First-principles data

Q: What does MACE-MPA-0 (machine-learned potential) give for Co4Cu3Ag3Al4 (P-1)?
A: The bulk modulus B0 is 121 GPa.